Computed values

- isolated Mo atom on suspended defect-free graphene, strained 2% biaxially in tension, adsorbed state, 72-atom supercell of the sheet: r2SCAN+rVV10 work function (on the atom's side) 4.20 eV
- lone W atom on free-standing graphene with a single C vacancy, strained by +2% biaxially, adsorbed state, 71-atom supercell of the sheet: r2SCAN+rVV10 work function (on the atom's side) 3.81 eV
- atomic F adlayer on Si-terminated NiSi2(111), in-plane cell area 1.15 nm²: rev-vdW-DF2 (remark: the surface itself rearranges; may be far too high, as forms that rebuild the surface were set aside) work function (10.4 per nm²) 6.77 eV, mean Bader charge per adsorbate (10.4 per nm²) -0.84 e, work function (13.0 per nm²) 6.78 eV, mean Bader charge per adsorbate (13.0 per nm²) -0.84 e, work function (16.5 per nm²) 6.98 eV, mean Bader charge per adsorbate (16.5 per nm²) -0.83 e
- acetylacetonate adlayer on the Ni/Si-terminated NiSi(111) slab, 1.54 nm² cell, acac: acetylacetonate: rev-vdW-DF2 work function (2.6 per nm²) 3.74 eV, mean Bader charge per adsorbate (2.6 per nm²) -2.09 e
- adsorbed CH3 on the (211) surface of rhodium, in-plane cell area 1.07 nm²: rev-vdW-DF2 work function (10.3 per nm²) 4.47 eV, mean Bader charge per adsorbate (10.3 per nm²) -0.16 e
- titanium mononitride [Fm-3m], free-standing 0.96 nm diameter [100] nanowire, 32-atom Ti16N16 repeat unit: PBEsol on rescaled r2SCAN geometries (remark: this method missed its lab check on elements' work functions) work function 2.88 eV
- Al adatom layer on Al/Ru-terminated RuAl(110), in-plane cell area 1.01 nm²: rev-vdW-DF2 work function (1.0 per nm²) 4.69 eV, mean Bader charge per adsorbate (1.0 per nm²) 0.94 e, work function (3.9 per nm²) 4.21 eV, mean Bader charge per adsorbate (3.9 per nm²) 0.93 e, work function (5.9 per nm²) 4.17 eV, mean Bader charge per adsorbate (5.9 per nm²) 0.92 e
- atomic aluminum adsorbed as a layer on Mo(110), in-plane cell area 1.12 nm²: rev-vdW-DF2 work function (0.9 per nm²) 4.67 eV, mean Bader charge per adsorbate (0.9 per nm²) 0.47 e, work function (10.7 per nm²) 4.44 eV, mean Bader charge per adsorbate (10.7 per nm²) 0.27 e, work function (12.5 per nm²) 4.50 eV, mean Bader charge per adsorbate (12.5 per nm²) 0.24 e